DFT results

Calculations on an isolated Cu adatom on Pt(111) with transition-state theory on RPBE with r2SCAN+rVV10's prefactor (remark: the same calculation in r2SCAN+rVV10 missed its lab check on barriers) yield a Γ_hop per path in the easiest direction at 25 °C of 4.2e+09 s⁻¹, a Γ_hop per path in the easiest direction at 100 °C of 1.5e+10 s⁻¹ and a Γ_hop per path in the easiest direction at 250 °C of 6.6e+10 s⁻¹.

With transition-state theory on r2SCAN+rVV10, we obtain for isolated Ru_ad on Cu(111) with a 1/4 ML I adlayer (remark: not checked against measurements; the adatom is metastable, as it's lower once it enters or rearranges the surface; functionals disagree on its spin; the added element's arrangement is assumed; only a scale, as the barrier is under 3 kT) a Γ_hop per path in the easiest direction at 400 °C of 2.2e+11 s⁻¹.